Simulation summary

Formula, Case, Method, Remark, Result
dissociation step cyclo[CH(SiH₃)CHCHCHCH]_ads → Cp_ads + SiH₃_ads on a δ-Ni₂Si(100) slab terminated by Ni (bulk cell axes b < a < c), -, harmonic transition-state theory on rev-vdW-DF2, this method missed its lab check on barriers; it probably has a faster way to split, "log10 k_fwd (s⁻¹) at 200 °C 1.4; log10 k_fwd (s⁻¹) at 300 °C 3.7; log10 k_fwd (s⁻¹) at 400 °C 5.3; log10 of the site-normalized backward rate constant in s⁻¹ at unit coverages, 300 °C -0.3; log₁₀ of the surface reaction probability per collision from the gas phase at 300 °C 0.0"
gaseous NiH2, name: nickel dihydride, B2GP-PLYP-D3(BJ)//ωB97X-D3(BJ), not checked against measurements, anion vertical electron detachment energy (VEDE) 2.19 eV
alpha-aluminium oxide, "Al-site vacancy (V_Al), defect charge -2, electron spin 1/2, point symmetry ~C1", r2SCAN on HSE06 geometries, -, net unpaired spin on all aluminum atoms combined -0.02 electrons; net unpaired spin on all oxygen atoms combined 1.02 electrons
clean Ru(0001) surface, "O atom (bonded to H and C, and to Ru of the surface; donating an H bond to O) of intact adsorbed hexafluoroacetylacetone (enol), coverage = 0.99/nm2", r2SCAN+rVV10, -, interatomic distance between bonded O and H atoms 1.01 angstrom; interatomic distance between bonded O and C atoms 1.42 angstrom; O(adsorbate)-Ru(surface) bond distance 2.32 angstrom; H-bond distance between its own H and the accepting O atom 1.60 angstrom; perpendicular height above the outermost heavy atom of the adsorbate-free substrate 2.2 angstrom
amorphous SiO₂ film surface with an areal OH density of 4.1/nm², "(cyclopentadienyl)trimethoxohafnium adsorbed on a full inhibitor layer of acetic acid (bound by AcOH + OH* → C2H3O2* + H2O; 3.4 per nm²), less one molecule per cell,, A = 1.45 nm² per cell", transition-state theory on r2SCAN+rVV10, not checked against measurements; one patch of a glass that a learned potential made; the slab has a lower form; with estimated vibrations, "Arrhenius E_des for intact molecular desorption at 250 °C 1.11 eV; log₁₀ of the Arrhenius prefactor for desorption of the intact molecule, in s⁻¹, at 250 °C 21.8; lg(k_des/s⁻¹), molecular desorption, T = 150 °C 8.6; lg(k_des/s⁻¹), molecular desorption, T = 250 °C 11.1; lg(k_des/s⁻¹), molecular desorption, T = 350 °C 12.8"
gas-phase dissociative attachment (e + W(CO)₅(OH₂) → H₂O + W(CO)₅⁻), -, PBE0-D3(BJ)//ωB97X-D3(BJ), not checked against measurements, minimum energy thermochemically required for the reaction at 0 K -1.37 eV
the gas-phase reaction HfCpCl3 + Si(NH2)(OSiH3)3 → Hf(NH2)Cl3 + Si(OSiH3)3(cyclo[CHCHCHCHCH]), second reactant: a molecular model of an amino group on oxide; surface modeled: silicon oxynitride, ωB97M-V//ωB97X-D3(BJ), "not checked against measurements; the saddle lies below the separated products; another of the model's groups binds in the highest saddle, which may lie too low", 298 K activation enthalpy for the singlet channel measured from the separated-reactant asymptote 96.8 kJ/mol
RuAl(110) (clean surface), "surface Ru atom (bonded to 6 Al and 4 Ru, and to 2 Br of the adsorbate; 0.3 Å above the adsorbate-free surface's top heavy atom) beside reacted SiBr4 (split into BrSi (on Ru), 2 × Br (on Al and Ru) and Br (on Ru)), coverage = 1.00/nm2", RPBE ΔSCF on r2SCAN+rVV10 geometries, "its lab check passed, but had no case like this; other products may be lower", EB(Ru 3d5/2) − EB(substrate Ru 3d5/2) 0.24 eV